First-principles data

NaCl-type LaSe, (110) surface plane, 12.8 Å slab | DFT (PBEsol) | surface energy σ: 1.0 J m-2
InAlO<sub>3</sub> in R3, No. 146 | SevenNet-0 (machine-learned potential) | formation enthalpy: -2.2 eV per atom
TaNb<sub>3</sub>N<sub>4</sub> in Imm2, No. 44, substitutional Bi on the Nb site (site 2 of 2), doped with 6.67% bismuth | DFT (PBEsol) | electronic DOS in a window of about ±0.4 eV centered on the Fermi energy: 0.211 states/eV per atom
K<sub>2</sub>WCl<sub>6</sub> in Fm-3m, No. 225, substitutional Cs on the K site, on 1 of 8 sublattice sites | DFT (PBE) | unit cell dimension a: 10.06 angstrom | average distance from the dopant site to its 12 nearest neighbors: 3.637 angstrom | volumetric strain based on volume per atom: 2.107 %
KNaSe in F-43m, Sr substituting for K, 25% Sr | hybrid DFT (HSE06) (remark: doubtful) | total spin magnetic moment of the cell: 0.250 μB | maximum local spin moment: 0.008 μB
Cu2Al3 in P-3m1, Hg substituting for Al (11-fold site), under +1.6% of biaxial strain in the (0001) plane, 1 in 27 | DFT (r2SCAN) (remark: doubtful) | energy of substitution: 0.4 eV
Li<sub>2</sub>Mg<sub>4</sub>CoAu in R-3m, No. 166 | DFT (r2SCAN) | electronic DOS in a window of about ±0.2 eV centered on the Fermi energy: 0.507 states/eV per atom
AgCuSn in I4/mmm, No. 139, (001) surface plane, 6.6 Å slab | DFT (PBEsol) | work function φ: 4.5 eV
Li<sub>3</sub>As in P6/mmm, No. 191 | PBE+D3(BJ) | computed minimum direct band gap: 1.262 eV
AgTcO4 in I41/a, (001) surface, 11.1 Å film | hybrid DFT (HSE06) | electron affinity: 5.6 eV
InGaO<sub>3</sub> in R-3, No. 148, (0001) surface plane, 4.8 Å slab | DFT (PBEsol) | electron affinity: 4.2 eV
V<sub>2</sub>Fe<sub>2</sub>BiSb in P-4m2, No. 115 | DFT (PBEsol) | bulk modulus B: 167 GPa
BC8 Si, (001) surface plane, film thickness: 13.3 Å, termination: H | DFT (PBE) | surface energy referenced to the bulk and molecular H<sub>2</sub>: 0.073 J m-2
pyrite-type MgTe<sub>2</sub>, (111) surface plane, 8.2 Å slab | DFT (PBE) | computed E<sub>g</sub>: 0.0 eV
HfZrO<sub>4</sub> in I4<sub>1</sub>/a, No. 88 | DFT (PBE) | unit cell dimension a: 5.108 angstrom | length of lattice vector c: 10.52 angstrom | density: 8.074 g/cm3 | mean nearest-neighbour distance: 2.074 angstrom | smallest interatomic separation: 2.073 angstrom
gamma-GaSe in R3m, sheet, 1 layer | optB88-vdW | electron affinity: 4.1 eV [experimental value: GaSe (phase not stated): electron affinity = 3.35 eV]
Ni in I4/mmm, No. 139, Zn on a lattice site, doped with 6.25% zinc and biaxially strained by +1.5% in the (001) plane | DFT (PBE) | unit cell dimension a: 2.525 angstrom | length of lattice vector c: 3.485 angstrom | average distance from the dopant site to its 12 nearest neighbors: 2.527 angstrom | volumetric strain based on volume per atom: 0.923 %
MoGeSi in Pmn2<sub>1</sub>, No. 31 | PET-OMat-S (machine-learned potential) | softest optical mode frequency at q = 0 (negative if unstable): 115.4 cm-1
Cu2ZnSnSe3S in P1 | DFT (PBEsol) | enthalpy of mixing ΔH<sub>mix</sub> from the I-4 end members Cu<sub>2</sub>ZnSnS<sub>4</sub> and Cu<sub>2</sub>ZnSnSe<sub>4</sub>: 2.274 meV/atom
CrPt<sub>3</sub>Se<sub>8</sub>, two-dimensional structure | DFT (PBE) (remark: not the ground state; doubtful: the cell and its end members may not have kept one structure) | E<sub>mix</sub> (reference: CrSe<sub>2</sub> and PtSe<sub>2</sub> sheets of the same type): 48.04 meV/atom
Hf<sub>3</sub>Zr<sub>2</sub>S<sub>3</sub>Se<sub>7</sub> in P3m1, No. 156, neutral Se on the S site (site 3 of 3), 45-atom cell, μ<sub>i</sub> = μ<sub>i</sub>(pure element) | r²SCAN+D3(BJ) | defect formation enthalpy ΔH<sub>f</sub>: 0.5 eV
Al2PAs in Pmn21, (110) surface, 3.4 Å film | HSE06@PBE | ionization energy: 6.2 eV
WGeSi in C2/m, No. 12 | DFT (PBE) | electronic DOS in a window of about ±0.2 eV centered on the Fermi energy: 0.192 states/eV per atom
K<sub>4</sub>IrO<sub>4</sub> in I4/m, No. 87, neutral Ir vacancy, cell size N<sub>atoms</sub> = 36 | DFT (PBEsol) | average displacement of first-nearest-neighbor atoms away from the defect site: 0.722 angstrom | maximum atomic displacement in the host lattice: 0.723 angstrom